| Formula | Case | Functional | Remark | ¹⁷O quadrupole coupling constant (C_Q) [MHz] |
|---|---|---|---|---|
| non-crystalline InGaZnO$_{4}$ formed by cooling at 270 kelvin per picosecond | O atom (bonded to 2 In and 1 Zn; to 3 In and 1 Zn without the defect; 2.72 Å from the defect) at interstitial H (charge -1; as a hydroxyl; nearest metals Zn at 2.5 Å, In at 2.5 Å, In at 2.7 Å, Zn at 2.7 Å and Zn at 2.8 Å) | HSE06 on r²SCAN geometries | such values missed their lab check; a learned potential made the glass; the structure isn't a minimum in HSE06; it may ionize in a larger cell; metals trap two of the electrons, and in HSE06 such forms are almost never as stable as charge +1; includes a lasting rearrangement of the glass; the sign means little, as η is near 1 | -3.13 |